Simulation summary

Compound & Case & Theory & Mean length of its S–O bonds with the surface prior to the kick [Å] & r(S–O) within the group, before the kick [Å] & Total QTAIM charge of the group prior to recoil [e] & q(S) of the kicked atom (Bader partitioning, before recoil) [e] & Mean Bader charge on the bonded O neighbors before the kick [e] \\
\hline
monolayer of MoS2, then modified (S replaced by 2 O: 2.9 per nm²) & recoil ejection of SO from the surface, kick along the outward normal to the group SO as a whole, which has 2 S-O bonds to the surface and whose S lies 0.87 Å below the highest atom, 1.40 nm² cell at 0 K & r²SCAN & 1.64 & 1.43 & 1.21 & 2.47 & -1.14 \\